Computed values

r²SCAN+rVV10 gives H2 adsorbed on amorphous Si3N4 with 4.3 NH2 and 4.3 NH per nm², carrying the product of Ru(PhEt)(Et-chd) → Ru(PhEt)* + Et-chd (surface cell area 1.16 nm²) (remark: not checked against measurements; includes a rearrangement of the surface; one patch of a glass that a learned potential made; the precursor's own reaction is doubtful; the reference surface relaxed to a lower form; the slab has a lower form) a ΔE_ads for the molecularly adsorbed state (negative = stable) of -0.21 eV.